Computed values

Calculations on one impact of a neutral 5 eV H atom on rearranged form of amorphous Al2O3 with F (incident along the normal, aimed at a point 0.1 Å from the highest Al atom, on a line that passes 0.84 Å from F 1.3 Å above the top and 0.10 Å from Al at the top, slab at 0 K, at the moment of the greatest force on the projectile) with PBEsol on r2SCAN geometries (remark: not checked against measurements; one trajectory, not a mean; a learned potential made the glass) yield a potential energy V (zero for the slab at rest with the projectile far away) of 2.21 eV.

Calculations on substitutional Zr on the Mg site in ordered Mg0.5Zn0.5Se [P-4m2, no. 115] (atomically ordered alloy) with r2SCAN+rVV10 (remark: the spin is unsure) yield a number of unpaired spins in charge state +2 of 0.0, a number of unpaired spins in charge state +1 of 1, a number of unpaired spins in charge state 0 of 2, an on-site magnetic moment of Zr in the +1 charge state, integrated over the PAW sphere of 0.65 μB and an on-site magnetic moment of Zr in the 0 charge state, integrated over the PAW sphere of 1.16 μB.

Calculations on a C atom (bonded to 3 H and Si; one of 3 alike) of intact adsorbed SiMe3Cl on bare Si0.5Ge0.5(100), with buckled dimers (p(2×2)) (coverage 0.82 per nm²) with PBEsol ΔSCF on r2SCAN+rVV10 geometries (remark: its lab check passed, but had no case like this; one random arrangement of the alloy; at best metastable, as a reacted form is lower) yield a C 1s core-level binding energy (CLBE, from the surface's pre-adsorption vacuum level, aligned to one measured peak) of 289.67 eV.

Calculations on the ligand-exchange channel of the gas-phase IrCl(CO)3 + SiH3N(CH3)2 reaction leading to Ir(N(CH3)2)(CO)3 + SiH3Cl with ωB97M-V//ωB97X-D3(BJ) yield an Eckart tunneling correction factor for the highest transition state at 100 °C of 1, an Eckart tunneling correction factor for the highest transition state at 200 °C of 1, an Eckart tunneling correction factor for the highest transition state at 300 °C of 1 and an Eckart tunneling correction factor for the highest transition state at 400 °C of 1.

Calculations on the surface reaction HCOOH_ads → COOH_ads + H_ads on Mo(110) with 2.7 × 10¹⁴ cm⁻² of preadsorbed CH2CHCH2 (cell cross-section 1.12 nm^2) with optB88-vdW//rev-vdW-DF2 (remark: not checked against measurements) yield a ΔEr (each adsorbed species calculated separately) of -0.49 eV.

With r2SCAN on r2SCAN+rVV10 geometries, we obtain for an O atom (in Br2HOSn; bonded to H and Sn, and to Ga of the surface) of the adsorbed product of the step O-SnBr3* + H2O → O-SnBr2(OH)* + HBr (earlier: SnBr4 binds at O-H and loses Br as HBr) on a-InGaZnO4 (6.9 OH/nm²) (areal coverage of 0.86 per square nanometer) (remark: one small patch, and a learned potential made the glass; the surface is metastable, as it has a lower form; the product may have lower forms) a net Bader charge of the oxygen atom in the ground state of -1.27 e, a net Bader charge of the core-ionized oxygen atom, core-hole charge included of -0.83 e and a screening electrons gained by the adsorbate with the core hole (Bader count, which overstates charge transfer) of 0.24.

Calculations on an O atom (bonded to 1 In and 2 Ga; 3.60 Å from the defect) at an O vacancy with one H 2.9 Å away (charge -1; as H on metal; the missing O was bonded to 4 Ga; the metals nearest to the vacant site are Ga at 1.4 Å, Ga at 1.5 Å, Ga at 2.4 Å, Ga at 3.5 Å and Ga at 3.8 Å) in amorphous In-Ga oxide (In:Ga = 1:5) with DFT-r2SCAN (remark: such values missed their lab check; a learned potential made the glass; metals trap two of the electrons, and in HSE06 such forms are almost never as stable as charge +1) yield an electric quadrupole coupling constant C_Q of the O-17 nucleus of 5.74 MHz and a ηQ of 0.48.

With HSE06 ΔSCF on r2SCAN+rVV10 geometries, we obtain for a Ga atom (bonded to 3 C, and to N of the surface) of intact adsorbed GaMe3 on amorphous Si3N4 surface bearing 4.3 F nm⁻² and 4.3 NH nm⁻² (areal coverage of 0.86 per square nanometer) (remark: not checked against measurements; one small patch, and a learned potential made the glass; the surface is metastable, as it has a lower form) a Ga 2p3/2 XPS chemical shift vs. Ga bonded to 3 C in gas-phase TMGa of -2.21 eV.

With DFT-HSE06, we obtain for a Zr atom (bonded to 6 O at 2.07 to 2.28 Å; 2.2 Å from the defect's centre; 4.0 Å into the orthorhombic Hf0.5Zr0.5O2 from the interface) at an O vacancy (charge +1; spin moment 1 μB; 4.5 Å into the orthorhombic Hf0.5Zr0.5O2 from the interface) in a stack of interface model of orthorhombic Hf0.5Zr0.5O2(100) on a-SiO2 (remark: one small model of the interface; the alloy is an ordered stand-in) an IAO partial charge on Zr in the ground state of 1.42 e.

Calculations on a missing nitrogen atom with 2 added fluorine atoms near the GaN(0001)/HfO2 interface (1.5 Å inside GaN from interface 1, HfO2/GaN on the (0001) Ga face) with DFT-r2SCAN (remark: one site in one model; one charge is only metastable; includes a wider rearrangement of the stack; the same calculation in HSE06 missed its lab check) yield an ε(+1/0) − E_VBM, GaN of 3.35 eV and an ε(+1/-1) − E_VBM, GaN of 2.80 eV.

With DFT-r2SCAN, we obtain for a pair made of substitutional Mg on the Zn site and a missing Zn atom in zinc blende ZnS [F-43m, no. 216] (in the lowest-energy configuration along its migration path) (remark: a rival form or path lies close; not checked against measurements) a lowest of the three principal elastic dipole components, charge -2, Fermi level pinned to the VBM (positive = lattice dilation) of -2.1 eV, a P2 (principal elastic dipole components ordered P1 ≤ P2 ≤ P3, positive = expansive), q = -2, EF = E_VBM of -1.5 eV and a highest principal component of the elastic dipole tensor, P_max (charge state -2, Fermi level at the valence band maximum, positive for expansion of the host) of -1.3 eV.

With DFT-HSE06, we obtain for a pair made of substitutional F on the O site and a N-on-O antisite defect in sinoite (disilicon dinitride oxide) (charge +1, spin 1/2, about Cs symmetry, nucleus: N with 2 Si at 1.70 Å, part of the defect and with the most spin) a p-orbital spin population in the atom's PAW sphere of 0.525 electrons.